Computed values

Crystal; Symmetry; Functional; Energy of formation [eV/atom]
monoclinic AgBIF4; C2/m; r²SCAN+rVV10; -2.14
Tl2ZnSiTe4; I-42m; r²SCAN+rVV10; -0.34
YP5O14; Pnma; r²SCAN; -2.54
tetragonal TaNb2Mn; I4/mmm; r²SCAN; 0.04
hexagonal Y3Rh9Zn3Si2; P-62m; r²SCAN; -0.81
cubic LaScZn2; Fm-3m; r²SCAN; -0.29
tetragonal CaAuZnAl2; I4mm; r²SCAN; -0.53
monoclinic Pa2TeO8; C2/m; r²SCAN; -2.83